Relaxed structures from a DFT study of SiH2Cl2 adsorbed on Si-terminated MnP-type RhSi(011) (axes b < a < c) precovered with 17.7 F per nm²

They can include metastable forms and reference structures, such as a clean host or a free molecule. Learned potentials proposed many of the starting structures, and made any amorphous part.

A slab (F28Rh48Si48), relaxed in rev-vdW-DF2 with the first 48 atoms held:
124
Lattice="13.2151 0 0 -5.5688 11.9845 0 0 0 22.5" pbc="T T F"
Si 12.645 1.027 6
Si 5.431 1.414 6
Si 7.949 4.023 6
Si 0.735 4.41 6
Si 3.253 7.019 6
Si 9.255 7.406 6
Si -1.443 10.016 6
Si 4.559 10.403 6
Rh 10.353 0.718 6.726
Rh 1.421 2.201 6.726
Rh 5.657 3.714 6.726
Rh 9.94 5.197 6.726
Rh 0.961 6.71 6.726
Rh 5.244 8.194 6.726
Rh -3.735 9.707 6.726
Rh 0.548 11.19 6.726
Rh 3.475 0.243 6.992
Rh 7.711 1.756 6.992
Rh -1.221 3.239 6.992
Rh 3.015 4.752 6.992
Rh 7.298 6.235 6.992
Rh -1.681 7.748 6.992
Rh 2.602 9.231 6.992
Rh 6.838 10.744 6.992
Si 3.701 2.543 7.718
Si 9.702 2.93 7.718
Si -0.995 5.539 7.718
Si 5.006 5.926 7.718
Si 7.524 8.535 7.718
Si 0.31 8.922 7.718
Si 2.828 11.531 7.718
Si -4.386 11.918 7.718
Si 0.161 2.173 8.795
Si 6.162 2.559 8.795
Si 8.68 5.169 8.795
Si 1.466 5.556 8.795
Si 3.984 8.165 8.795
Si -3.23 8.552 8.795
Si -0.712 11.161 8.795
Si 5.289 11.548 8.795
Rh 6.848 0.35 9.521
Rh 11.084 1.863 9.521
Rh 2.152 3.346 9.521
Rh 6.388 4.859 9.521
Rh -2.544 6.343 9.521
Rh 1.692 7.856 9.521
Rh 5.975 9.339 9.521
Rh -3.004 10.852 9.521
Rh 4.232 1.403 9.761
Rh 8.421 2.925 9.823
Rh -0.455 4.402 9.786
Rh 3.732 5.903 9.801
Rh 8.055 7.395 9.761
Rh -0.972 8.917 9.823
Rh 3.369 10.395 9.786
Rh 7.555 11.895 9.801
Si 1.951 1.095 10.414
Si 10.484 4.074 10.43
Si 5.774 7.088 10.414
Si 1.092 10.066 10.43
Si 9.108 0.738 10.544
Si -0.284 6.73 10.544
Si 4.427 3.742 10.577
Si 8.25 9.734 10.577
Si 5.462 0.263 11.578
Si 11.591 0.654 11.598
Si 0.874 3.392 11.611
Si 9.285 6.255 11.578
Si 2.199 6.646 11.598
Si 4.698 9.384 11.611
Si 6.896 3.546 11.855
Si -2.495 9.538 11.855
Rh 6.99 5.918 12.04
Rh -2.402 11.91 12.04
Rh 11.745 2.947 12.086
Rh 2.353 8.94 12.086
Rh 0.597 1.113 12.247
Rh 7.477 1.208 12.197
Rh 4.42 7.105 12.247
Rh -1.914 7.2 12.197
Rh 9.205 4.064 12.29
Rh -0.187 10.056 12.29
Rh 4.904 2.45 12.377
Rh 2.973 4.421 12.448
Rh 8.727 8.442 12.377
Rh 6.796 10.413 12.448
Rh 0.339 5.663 12.51
Rh 4.162 11.655 12.51
F 7.137 3.537 13.572
F -2.255 9.529 13.572
F -1.319 4.668 13.848
F 2.504 10.661 13.848
F 5.914 5.679 14.092
F -3.478 11.672 14.092
F 11.441 2.054 14.247
F 0.889 2.28 14.234
F 2.049 8.047 14.247
F 4.712 8.272 14.234
Si 2.322 3.084 14.285
Si 4.426 4.994 14.28
Si -2.455 5.953 14.322
Si 6.146 9.077 14.285
Si -4.966 10.986 14.279
Si 1.368 11.946 14.322
Si 10.144 1.058 14.361
F 3.323 1.821 14.408
F 9.571 4.808 14.413
Si 0.752 7.05 14.361
F 7.146 7.814 14.408
F 0.179 10.801 14.414
F 5.913 1.248 14.537
F 9.736 7.239 14.536
F 9.021 2.144 14.722
F -0.37 8.137 14.723
F 13.118 0.056 15.249
F 4.861 3.783 15.232
F 3.727 6.048 15.248
F -4.531 9.775 15.231
F 10.399 0.211 15.671
F 2.19 3.723 15.731
F 1.008 6.203 15.671
F 6.013 9.715 15.731
F 7.625 0.045 15.757
F -1.767 6.037 15.757

A slab (F28Rh48Si48), relaxed in rev-vdW-DF2 with the first 48 atoms held:
124
Lattice="13.2151 0 0 -5.5688 11.9845 0 0 0 22.5" pbc="T T F"
Si 12.645 1.027 6
Si 5.431 1.414 6
Si 7.949 4.023 6
Si 0.735 4.41 6
Si 3.253 7.019 6
Si 9.255 7.406 6
Si -1.443 10.016 6
Si 4.559 10.403 6
Rh 10.353 0.718 6.726
Rh 1.421 2.201 6.726
Rh 5.657 3.714 6.726
Rh 9.94 5.197 6.726
Rh 0.961 6.71 6.726
Rh 5.244 8.194 6.726
Rh -3.735 9.707 6.726
Rh 0.548 11.19 6.726
Rh 3.475 0.243 6.992
Rh 7.711 1.756 6.992
Rh -1.221 3.239 6.992
Rh 3.015 4.752 6.992
Rh 7.298 6.235 6.992
Rh -1.681 7.748 6.992
Rh 2.602 9.231 6.992
Rh 6.838 10.744 6.992
Si 3.701 2.543 7.718
Si 9.702 2.93 7.718
Si -0.995 5.539 7.718
Si 5.006 5.926 7.718
Si 7.524 8.535 7.718
Si 0.31 8.922 7.718
Si 2.828 11.531 7.718
Si -4.386 11.918 7.718
Si 0.161 2.173 8.795
Si 6.162 2.559 8.795
Si 8.68 5.169 8.795
Si 1.466 5.556 8.795
Si 3.984 8.165 8.795
Si -3.23 8.552 8.795
Si -0.712 11.161 8.795
Si 5.289 11.548 8.795
Rh 6.848 0.35 9.521
Rh 11.084 1.863 9.521
Rh 2.152 3.346 9.521
Rh 6.388 4.859 9.521
Rh -2.544 6.343 9.521
Rh 1.692 7.856 9.521
Rh 5.975 9.339 9.521
Rh -3.004 10.852 9.521
Rh 4.233 1.408 9.764
Rh 8.43 2.932 9.826
Rh -0.457 4.409 9.788
Rh 3.736 5.902 9.804
Rh 8.053 7.395 9.763
Rh -0.965 8.924 9.828
Rh 3.356 10.382 9.804
Rh 7.549 11.889 9.792
Si 1.948 1.09 10.412
Si 10.478 4.077 10.441
Si 5.765 7.099 10.427
Si 9.11 0.727 10.528
Si -0.267 6.733 10.521
Si 1.099 10.059 10.473
Si 4.443 3.739 10.577
Si 8.242 9.731 10.574
Si 5.465 0.267 11.565
Si 11.572 0.629 11.593
Si 0.865 3.355 11.591
Si 9.286 6.265 11.583
Si 2.189 6.61 11.603
Si 4.659 9.361 11.627
Si -2.501 9.56 11.822
Si 6.918 3.567 11.882
Rh 6.988 5.933 12.044
Rh -2.401 11.935 12.044
Rh 11.737 2.917 12.074
Rh 0.58 1.088 12.241
Rh 7.479 1.239 12.173
Rh -1.905 7.201 12.171
Rh 2.274 8.835 12.202
Rh 9.232 4.091 12.323
Rh 4.407 7.08 12.268
Rh -0.203 10.083 12.317
Rh 4.924 2.441 12.38
Rh 2.975 4.385 12.428
Rh 0.325 5.523 12.391
Rh 8.732 8.445 12.377
Rh 6.789 10.401 12.446
Rh 4.136 11.636 12.506
F -2.321 9.549 13.546
F 7.155 3.612 13.592
F -1.248 4.702 13.857
F 2.399 10.789 13.862
F 5.871 5.695 14.095
F -3.481 11.716 14.087
F 11.444 2.049 14.239
F 0.844 2.302 14.224
Si 1.379 8.005 14.242
Si 6.858 0.119 14.332
Si 10.144 1.053 14.342
Si 2.265 3.124 14.306
Si 4.376 5.022 14.29
Si -2.344 5.989 14.345
F 4.761 8.243 14.259
Si 6.184 9.061 14.295
Si -4.968 11.015 14.266
F 7.199 7.805 14.418
F -0.179 8.427 14.404
F 0.069 11.002 14.443
F 5.861 1.435 14.517
F 9.683 4.856 14.497
F 1.147 6.391 14.453
F -3.367 7.277 14.542
F 3.254 1.89 14.581
F 9.027 2.166 14.652
F 13.103 0.07 15.241
F 3.673 6.11 15.223
F -4.517 9.806 15.215
F 4.791 3.851 15.296
F 2.097 8.497 15.566
F 10.361 0.231 15.674
F 2.027 3.898 15.673
F -1.55 6.183 15.71
F 6.05 9.712 15.735
F 7.543 0.21 15.766

A slab (Cl2F28H2Rh48Si49), relaxed in rev-vdW-DF2 with the first 48 atoms held:
129
Lattice="13.2151 0 0 -5.5688 11.9845 0 0 0 27.5" pbc="T T F"
Si 12.645 1.027 6
Si 5.431 1.414 6
Si 7.949 4.023 6
Si 0.735 4.41 6
Si 3.253 7.019 6
Si 9.255 7.406 6
Si -1.443 10.016 6
Si 4.559 10.403 6
Rh 10.353 0.718 6.726
Rh 1.421 2.201 6.726
Rh 5.657 3.714 6.726
Rh 9.94 5.197 6.726
Rh 0.961 6.71 6.726
Rh 5.244 8.194 6.726
Rh -3.735 9.707 6.726
Rh 0.548 11.19 6.726
Rh 3.475 0.243 6.992
Rh 7.711 1.756 6.992
Rh -1.221 3.239 6.992
Rh 3.015 4.752 6.992
Rh 7.298 6.235 6.992
Rh -1.681 7.748 6.992
Rh 2.602 9.231 6.992
Rh 6.838 10.744 6.992
Si 3.701 2.543 7.718
Si 9.702 2.93 7.718
Si -0.995 5.539 7.718
Si 5.006 5.926 7.718
Si 7.524 8.535 7.718
Si 0.31 8.922 7.718
Si 2.828 11.531 7.718
Si -4.386 11.918 7.718
Si 0.161 2.173 8.795
Si 6.162 2.559 8.795
Si 8.68 5.169 8.795
Si 1.466 5.556 8.795
Si 3.984 8.165 8.795
Si -3.23 8.552 8.795
Si -0.712 11.161 8.795
Si 5.289 11.548 8.795
Rh 6.848 0.35 9.521
Rh 11.084 1.863 9.521
Rh 2.152 3.346 9.521
Rh 6.388 4.859 9.521
Rh -2.544 6.343 9.521
Rh 1.692 7.856 9.521
Rh 5.975 9.339 9.521
Rh -3.004 10.852 9.521
Rh 4.216 1.403 9.754
Rh 8.444 2.926 9.805
Rh -0.457 4.412 9.803
Rh 3.737 5.914 9.776
Rh 8.061 7.406 9.776
Rh -0.948 8.925 9.815
Rh 3.366 10.403 9.792
Rh 7.564 11.887 9.784
Si 5.774 7.08 10.423
Si 1.921 1.119 10.461
Si 4.432 3.711 10.537
Si 10.469 4.089 10.463
Si 1.079 10.091 10.474
Si 9.142 0.729 10.571
Si -0.279 6.731 10.553
Si 8.25 9.71 10.614
Si 5.484 0.431 11.61
Si 11.657 0.661 11.617
Si 9.302 6.329 11.613
Si 2.192 6.706 11.613
Si 4.66 9.303 11.614
Si -2.454 9.681 11.646
Si 0.819 3.34 11.669
Si 6.907 3.651 11.664
Rh 3.218 0.014 12.083
Rh 11.722 2.956 12.116
Rh 2.784 4.43 12.121
Rh 6.977 5.929 12.102
Rh 2.365 8.986 12.12
Rh 7.494 1.397 12.175
Rh -1.931 7.356 12.181
Rh 9.151 4.088 12.342
Rh 4.435 7.013 12.279
Rh 6.619 10.327 12.251
Rh 0.685 1.129 12.363
Rh -0.223 10.159 12.352
Rh 4.973 2.663 12.484
Rh 0.312 5.768 12.575
Rh 8.882 8.787 12.647
Rh 4.184 11.723 12.583
F -1.462 4.844 13.749
F 7.085 7.659 13.723
F 2.248 10.993 13.719
F 2.058 8.215 14.245
Si 5.919 8.947 14.231
F -2.762 11.376 14.197
Si 6.805 0.391 14.302
F 11.632 2.077 14.284
Si -2.54 6.211 14.277
Si 0.694 7.289 14.335
Si -4.14 10.451 14.322
Si 10.241 1.192 14.371
Si 2.62 3.853 14.365
F 9.481 5.048 14.406
F 4.851 7.652 14.375
F 0.009 11.274 14.45
F -5.19 11.704 14.47
F 3.192 2.348 14.586
F 9.184 2.401 14.551
F -0.383 8.472 14.579
F 4.69 10.025 14.565
F 5.838 1.712 14.663
F 9.615 7.441 14.671
F 6.517 4.77 14.904
F 1.137 3.748 14.972
F 3.453 4.785 15.359
F 6.697 9.135 15.614
F 7.642 0.431 15.664
F -1.744 6.263 15.663
F 0.938 6.519 15.695
F 10.423 0.493 15.778
F -3.951 9.894 15.789
Si 6.867 4.867 16.452
F 8.046 3.882 16.775
F 7.294 6.345 16.765
H 3.908 10.405 17.223
F 5.606 4.469 17.296
Cl 1.129 9.597 17.355
Cl 3.771 7.525 17.498
Si 3.093 9.413 17.957
H 3.135 9.577 19.428

A slab (Cl2F28H2Rh48Si49), relaxed in rev-vdW-DF2 with the first 48 atoms held:
129
Lattice="13.2151 0 0 -5.5688 11.9845 0 0 0 27.5" pbc="T T F"
Si 12.645 1.027 6
Si 5.431 1.414 6
Si 7.949 4.023 6
Si 0.735 4.41 6
Si 3.253 7.019 6
Si 9.255 7.406 6
Si -1.443 10.016 6
Si 4.559 10.403 6
Rh 10.353 0.718 6.726
Rh 1.421 2.201 6.726
Rh 5.657 3.714 6.726
Rh 9.94 5.197 6.726
Rh 0.961 6.71 6.726
Rh 5.244 8.194 6.726
Rh -3.735 9.707 6.726
Rh 0.548 11.19 6.726
Rh 3.475 0.243 6.992
Rh 7.711 1.756 6.992
Rh -1.221 3.239 6.992
Rh 3.015 4.752 6.992
Rh 7.298 6.235 6.992
Rh -1.681 7.748 6.992
Rh 2.602 9.231 6.992
Rh 6.838 10.744 6.992
Si 3.701 2.543 7.718
Si 9.702 2.93 7.718
Si -0.995 5.539 7.718
Si 5.006 5.926 7.718
Si 7.524 8.535 7.718
Si 0.31 8.922 7.718
Si 2.828 11.531 7.718
Si -4.386 11.918 7.718
Si 0.161 2.173 8.795
Si 6.162 2.559 8.795
Si 8.68 5.169 8.795
Si 1.466 5.556 8.795
Si 3.984 8.165 8.795
Si -3.23 8.552 8.795
Si -0.712 11.161 8.795
Si 5.289 11.548 8.795
Rh 6.848 0.35 9.521
Rh 11.084 1.863 9.521
Rh 2.152 3.346 9.521
Rh 6.388 4.859 9.521
Rh -2.544 6.343 9.521
Rh 1.692 7.856 9.521
Rh 5.975 9.339 9.521
Rh -3.004 10.852 9.521
Rh -0.969 8.913 9.702
Rh 4.229 1.4 9.795
Rh 8.431 2.91 9.807
Rh -0.449 4.423 9.811
Rh 3.746 5.896 9.805
Rh 8.053 7.411 9.781
Rh 3.369 10.408 9.805
Rh 7.57 11.91 9.776
Si 1.945 1.112 10.427
Si 1.071 10.064 10.424
Si 10.48 4.085 10.455
Si 5.75 7.119 10.482
Si 9.121 0.739 10.552
Si 4.391 3.723 10.618
Si -0.284 6.783 10.556
Si 8.357 9.733 10.572
Si 5.347 0.186 11.611
Si 11.623 0.721 11.625
Si 0.826 3.333 11.63
Si 6.896 3.593 11.607
Si 9.283 6.342 11.61
Si 2.293 6.697 11.624
Si 4.644 9.332 11.684
Rh -2.507 11.589 11.986
Rh 7.343 1.264 12.138
Rh 11.744 2.978 12.144
Rh 7.018 5.925 12.069
Rh 2.329 8.976 12.116
Rh 6.616 10.429 12.088
Rh -1.984 7.371 12.248
Rh 0.694 1.024 12.31
Rh 9.136 4.075 12.298
Rh 2.751 4.353 12.303
Rh -0.296 9.886 12.261
Rh 4.535 7.134 12.403
Rh 0.367 5.806 12.539
Rh 8.555 8.498 12.473
Rh 4.131 11.744 12.548
Rh 4.997 2.694 12.583
Si -2.607 9.469 13.072
F -1.399 4.849 13.545
F 2.395 10.97 13.866
F 2.046 1.587 14.087
Si 6.592 0.116 14.214
F 6.779 5.164 14.158
Si 9.989 1.259 14.318
F 11.353 2.172 14.318
Si 2.109 3.249 14.285
Si 5.376 4.275 14.297
F 9.598 4.924 14.32
Si -2.503 6.179 14.315
F 2.228 8.114 14.287
F 5.196 1.076 14.412
Si 0.937 7.094 14.427
Si 6.657 10.183 14.38
F 0.126 10.719 14.388
F 8.863 2.409 14.475
F 4.398 5.572 14.49
F -2.646 9.889 14.626
F 0.623 3.504 14.825
F 7.678 8.977 14.768
F 9.638 7.24 14.932
F -0.152 8.125 14.967
F 5.292 9.733 15.093
F 7.207 11.456 15.181
F 7.232 0.512 15.624
F 3.024 3.381 15.585
F -1.579 6.014 15.611
F 1.387 6.143 15.616
F 10.063 0.51 15.713
F 5.636 3.627 15.717
F 6.318 6.727 16.533
F 3.927 7.57 16.821
H 3.049 10.242 16.851
Si 5.329 7.447 17.531
Cl 0.295 10.041 17.701
F 5.906 8.87 17.869
Si 2.257 10.542 18.064
H 2.324 11.957 18.493
F 5.196 6.588 18.838
Cl 2.975 9.371 19.604

A slab (Cl2F28H2Rh48Si49), relaxed in rev-vdW-DF2 with the first 48 atoms held:
129
Lattice="13.2151 0 0 -5.5688 11.9845 0 0 0 27.5" pbc="T T F"
Si 12.645 1.027 6
Si 5.431 1.414 6
Si 7.949 4.023 6
Si 0.735 4.41 6
Si 3.253 7.019 6
Si 9.255 7.406 6
Si -1.443 10.016 6
Si 4.559 10.403 6
Rh 10.353 0.718 6.726
Rh 1.421 2.201 6.726
Rh 5.657 3.714 6.726
Rh 9.94 5.197 6.726
Rh 0.961 6.71 6.726
Rh 5.244 8.194 6.726
Rh -3.735 9.707 6.726
Rh 0.548 11.19 6.726
Rh 3.475 0.243 6.992
Rh 7.711 1.756 6.992
Rh -1.221 3.239 6.992
Rh 3.015 4.752 6.992
Rh 7.298 6.235 6.992
Rh -1.681 7.748 6.992
Rh 2.602 9.231 6.992
Rh 6.838 10.744 6.992
Si 3.701 2.543 7.718
Si 9.702 2.93 7.718
Si -0.995 5.539 7.718
Si 5.006 5.926 7.718
Si 7.524 8.535 7.718
Si 0.31 8.922 7.718
Si 2.828 11.531 7.718
Si -4.386 11.918 7.718
Si 0.161 2.173 8.795
Si 6.162 2.559 8.795
Si 8.68 5.169 8.795
Si 1.466 5.556 8.795
Si 3.984 8.165 8.795
Si -3.23 8.552 8.795
Si -0.712 11.161 8.795
Si 5.289 11.548 8.795
Rh 6.848 0.35 9.521
Rh 11.084 1.863 9.521
Rh 2.152 3.346 9.521
Rh 6.388 4.859 9.521
Rh -2.544 6.343 9.521
Rh 1.692 7.856 9.521
Rh 5.975 9.339 9.521
Rh -3.004 10.852 9.521
Rh 4.217 1.404 9.757
Rh 8.442 2.925 9.803
Rh -0.455 4.413 9.805
Rh 3.736 5.915 9.776
Rh 8.06 7.405 9.777
Rh -0.949 8.924 9.815
Rh 3.366 10.404 9.791
Rh 7.563 11.888 9.787
Si 5.775 7.08 10.423
Si 1.921 1.119 10.464
Si 4.428 3.714 10.536
Si 10.47 4.087 10.46
Si 1.08 10.09 10.47
Si 9.143 0.728 10.574
Si -0.278 6.731 10.554
Si 8.246 9.712 10.613
Si 5.485 0.419 11.606
Si 11.658 0.664 11.623
Si 9.3 6.327 11.613
Si 2.192 6.707 11.612
Si 4.66 9.308 11.613
Si -2.458 9.672 11.644
Si 0.824 3.34 11.671
Si 6.903 3.646 11.659
Rh 3.216 0.005 12.083
Rh 11.722 2.958 12.119
Rh 2.79 4.429 12.13
Rh 6.974 5.925 12.103
Rh 2.366 8.99 12.115
Rh 7.493 1.393 12.174
Rh -1.932 7.351 12.183
Rh 9.146 4.08 12.334
Rh 4.433 7.016 12.276
Rh -0.227 10.15 12.347
Rh 6.618 10.327 12.256
Rh 0.687 1.13 12.368
Rh 4.97 2.647 12.473
Rh 0.316 5.769 12.576
Rh 8.874 8.778 12.639
Rh 4.182 11.732 12.592
F -1.432 4.836 13.732
F 7.077 7.656 13.727
F 2.261 10.994 13.734
F 2.048 8.231 14.232
Si 5.92 8.952 14.234
F -2.755 11.353 14.197
Si 6.793 0.378 14.296
F 11.603 2.093 14.292
Si -2.537 6.196 14.272
Si 0.694 7.289 14.339
Si -4.138 10.438 14.317
Si 10.217 1.203 14.389
Si 2.641 3.825 14.368
F 9.512 5.005 14.374
F 4.835 7.665 14.364
F 0.011 11.243 14.436
F -5.181 11.697 14.466
F 5.796 1.686 14.627
F 3.135 2.291 14.568
F 9.154 2.401 14.605
F -0.394 8.459 14.587
F 4.701 10.037 14.58
F 9.596 7.396 14.684
F 6.538 4.868 14.854
F 1.164 3.793 14.995
F 3.535 4.697 15.372
F -1.723 6.246 15.648
F 6.682 9.1 15.632
F 7.608 0.442 15.668
F 0.976 6.532 15.7
F 10.413 0.484 15.783
F -3.962 9.87 15.781
Si 6.566 4.961 16.443
H 3.581 8.106 16.701
F 8.064 5.034 16.908
F 5.807 6.263 16.883
F 5.882 3.684 17.043
Cl 1.198 9.59 17.355
H 3.97 10.391 17.582
Si 3.186 9.14 17.683
Cl 3.414 8.358 19.567

A slab (Cl2F28H2Rh48Si49), relaxed in rev-vdW-DF2 with the first 48 atoms held:
129
Lattice="13.2151 0 0 -5.5688 11.9845 0 0 0 27.5" pbc="T T F"
Si 12.645 1.027 6
Si 5.431 1.414 6
Si 7.949 4.023 6
Si 0.735 4.41 6
Si 3.253 7.019 6
Si 9.255 7.406 6
Si -1.443 10.016 6
Si 4.559 10.403 6
Rh 10.353 0.718 6.726
Rh 1.421 2.201 6.726
Rh 5.657 3.714 6.726
Rh 9.94 5.197 6.726
Rh 0.961 6.71 6.726
Rh 5.244 8.194 6.726
Rh -3.735 9.707 6.726
Rh 0.548 11.19 6.726
Rh 3.475 0.243 6.992
Rh 7.711 1.756 6.992
Rh -1.221 3.239 6.992
Rh 3.015 4.752 6.992
Rh 7.298 6.235 6.992
Rh -1.681 7.748 6.992
Rh 2.602 9.231 6.992
Rh 6.838 10.744 6.992
Si 3.701 2.543 7.718
Si 9.702 2.93 7.718
Si -0.995 5.539 7.718
Si 5.006 5.926 7.718
Si 7.524 8.535 7.718
Si 0.31 8.922 7.718
Si 2.828 11.531 7.718
Si -4.386 11.918 7.718
Si 0.161 2.173 8.795
Si 6.162 2.559 8.795
Si 8.68 5.169 8.795
Si 1.466 5.556 8.795
Si 3.984 8.165 8.795
Si -3.23 8.552 8.795
Si -0.712 11.161 8.795
Si 5.289 11.548 8.795
Rh 6.848 0.35 9.521
Rh 11.084 1.863 9.521
Rh 2.152 3.346 9.521
Rh 6.388 4.859 9.521
Rh -2.544 6.343 9.521
Rh 1.692 7.856 9.521
Rh 5.975 9.339 9.521
Rh -3.004 10.852 9.521
Rh 4.234 1.414 9.75
Rh 8.435 2.911 9.796
Rh -0.469 4.413 9.78
Rh 3.731 5.898 9.808
Rh 8.054 7.4 9.774
Rh -0.964 8.926 9.826
Rh 3.372 10.396 9.792
Rh 7.561 11.907 9.809
Si 1.961 1.101 10.425
Si 10.466 4.076 10.443
Si 5.774 7.076 10.426
Si 1.097 10.076 10.434
Si 9.126 0.73 10.575
Si 4.397 3.72 10.609
Si -0.269 6.731 10.554
Si 8.256 9.735 10.575
Si 5.5 0.331 11.566
Si 11.623 0.659 11.623
Si 0.804 3.397 11.586
Si 6.889 3.615 11.614
Si 9.274 6.265 11.589
Si 2.207 6.644 11.617
Si 4.686 9.334 11.623
Si -2.514 9.606 11.818
Rh 3.233 0.031 12.05
Rh 11.712 2.964 12.092
Rh 6.972 5.893 12.089
Rh 2.374 8.947 12.094
Rh 7.449 1.353 12.204
Rh -1.929 7.259 12.165
Rh 0.63 1.165 12.279
Rh 9.138 4.056 12.309
Rh 2.759 4.331 12.296
Rh 4.444 7.057 12.274
Rh -0.183 10.093 12.294
Rh 8.748 8.47 12.395
Rh 6.767 10.396 12.376
Rh 4.989 2.675 12.579
Rh 0.32 5.727 12.572
Rh 4.166 11.698 12.555
F -2.362 9.824 13.526
F -1.383 4.782 13.841
F 2.355 10.992 13.827
F 7.034 7.801 13.878
F -3.809 11.823 14.101
F 6.633 5.206 14.226
F 2.006 8.237 14.213
Si 6.646 0.143 14.25
Si 10.036 1.234 14.325
F 11.377 2.173 14.286
F 0.906 2.289 14.275
Si -2.523 6.073 14.296
F 5.268 1.091 14.419
F 8.898 2.396 14.396
Si 2.142 3.395 14.379
Si 5.439 4.082 14.433
F 9.514 4.918 14.414
Si 0.705 7.229 14.353
F 4.737 7.71 14.355
Si 5.861 8.951 14.391
F 0.131 10.774 14.425
Si 8.057 10.895 14.351
F 9.648 7.346 14.522
F -0.494 8.301 14.455
F 4.676 10.095 14.562
F 4.278 5.041 15
F 3.243 2.472 15.103
F -4.489 9.756 15.237
F 7.219 11.837 15.334
F 1.571 4.307 15.543
F 7.31 0.518 15.647
F 6.009 3.293 15.683
F -1.803 6.203 15.713
F 10.08 0.592 15.766
F 0.903 6.678 15.813
F 6.358 8.993 15.903
H 3.905 10.343 17.279
Cl 1.106 9.632 17.422
Cl 3.677 7.466 17.516
Si 3.064 9.368 18.007
H 3.126 9.512 19.48

A slab (Cl2F28H2Rh48Si49), relaxed in rev-vdW-DF2 with the first 48 atoms held:
129
Lattice="13.2151 0 0 -5.5688 11.9845 0 0 0 27.5" pbc="T T F"
Si 12.645 1.027 6
Si 5.431 1.414 6
Si 7.949 4.023 6
Si 0.735 4.41 6
Si 3.253 7.019 6
Si 9.255 7.406 6
Si -1.443 10.016 6
Si 4.559 10.403 6
Rh 10.353 0.718 6.726
Rh 1.421 2.201 6.726
Rh 5.657 3.714 6.726
Rh 9.94 5.197 6.726
Rh 0.961 6.71 6.726
Rh 5.244 8.194 6.726
Rh -3.735 9.707 6.726
Rh 0.548 11.19 6.726
Rh 3.475 0.243 6.992
Rh 7.711 1.756 6.992
Rh -1.221 3.239 6.992
Rh 3.015 4.752 6.992
Rh 7.298 6.235 6.992
Rh -1.681 7.748 6.992
Rh 2.602 9.231 6.992
Rh 6.838 10.744 6.992
Si 3.701 2.543 7.718
Si 9.702 2.93 7.718
Si -0.995 5.539 7.718
Si 5.006 5.926 7.718
Si 7.524 8.535 7.718
Si 0.31 8.922 7.718
Si 2.828 11.531 7.718
Si -4.386 11.918 7.718
Si 0.161 2.173 8.795
Si 6.162 2.559 8.795
Si 8.68 5.169 8.795
Si 1.466 5.556 8.795
Si 3.984 8.165 8.795
Si -3.23 8.552 8.795
Si -0.712 11.161 8.795
Si 5.289 11.548 8.795
Rh 6.848 0.35 9.521
Rh 11.084 1.863 9.521
Rh 2.152 3.346 9.521
Rh 6.388 4.859 9.521
Rh -2.544 6.343 9.521
Rh 1.692 7.856 9.521
Rh 5.975 9.339 9.521
Rh -3.004 10.852 9.521
Rh -0.484 4.39 9.731
Rh 4.237 1.409 9.771
Rh 8.444 2.924 9.816
Rh 3.736 5.908 9.82
Rh 8.054 7.403 9.783
Rh -0.95 8.908 9.822
Rh 3.36 10.404 9.79
Rh 7.574 11.913 9.807
Si 1.962 1.105 10.435
Si 5.765 7.082 10.442
Si 10.462 4.095 10.458
Si 1.071 10.085 10.454
Si 9.133 0.732 10.602
Si 4.403 3.721 10.583
Si -0.265 6.69 10.556
Si 8.258 9.721 10.588
Si 5.517 0.365 11.618
Si 11.635 0.704 11.607
Si 0.823 3.445 11.59
Si 6.928 3.653 11.646
Si 9.28 6.328 11.612
Si 2.209 6.651 11.601
Si 4.627 9.331 11.591
Si -2.46 9.66 11.64
Rh 3.235 0.002 12.084
Rh 11.769 3.015 12.081
Rh 6.999 5.955 12.111
Rh 2.323 8.945 12.108
Rh 7.483 1.392 12.231
Rh -1.954 7.32 12.196
Rh 6.6 10.375 12.188
Rh 0.652 1.16 12.288
Rh 2.809 4.325 12.287
Rh 4.435 7.102 12.313
Rh 9.176 4.101 12.353
Rh -0.22 10.104 12.353
Rh 4.998 2.662 12.544
Rh 0.343 5.692 12.566
Rh 8.857 8.776 12.611
Rh 4.216 11.761 12.632
F 2.327 10.966 13.573
F 6.967 7.842 13.667
F -0.222 7.979 13.949
F -1.247 5.201 14.043
F 5.603 5.565 14.049
F 0.956 2.195 14.222
F 11.523 2.324 14.204
Si 5.914 9.161 14.238
F -2.723 11.306 14.186
Si 6.863 0.266 14.336
Si 2.34 3.14 14.294
Si -4.069 10.35 14.348
Si 10.254 1.277 14.393
Si 5.619 3.957 14.409
F 9.658 4.906 14.421
Si -2.61 6.272 14.391
F 4.745 7.993 14.389
F 2.014 8.579 14.396
F 0.133 11.054 14.424
F 2.637 6.286 14.516
Si 1.227 7.135 14.462
F 9.092 2.36 14.615
F 9.288 7.277 14.562
F 4.798 10.351 14.614
F -5.166 11.517 14.586
F 3.319 1.91 14.664
F 5.856 1.427 14.947
F 7.114 3.847 14.939
F 7.824 0.197 15.617
F 1.991 3.924 15.628
F 6.741 9.267 15.602
F 4.7 3.912 15.704
F 10.621 0.666 15.803
F -2.027 6.588 15.835
F -3.766 9.7 15.758
F 0.682 6.79 15.903
H 3.807 10.554 17.327
Cl 3.72 7.671 17.511
Cl 1.043 9.711 17.557
Si 3.032 9.531 18.064
H 3.141 9.649 19.536
